Simulation summary

[HSE06 hybrid DFT] GaInSc3N5 in Imm2, no. 44: theoretical widest gap near the Fermi level = 2.131 eV, theoretical gap between filled and empty levels = 2.131 eV
[HSE06 hybrid DFT] TiCdInCl6 in P312, no. 149, neutral interstitial indium, 27-atom supercell (remark: doubtful): theoretical widest gap near the Fermi level = 2.012 eV